Computed values

[r²SCAN+rVV10] PdSiSe3 in C2/m: magnetic moment per atom = 0.00 μB per atom
[r2SCAN] La3Co4Ni11 in Cmmm: enthalpy of formation = -0.16 eV atom⁻¹
[r²SCAN+U] Fe4Sc2O9 in R-3c: magnetic moment per atom = 0.00 μB per atom
[r2SCAN] TaNbIr6 in Fm-3m: shear modulus μ = 227 GPa, modulus of elasticity in tension = 558 GPa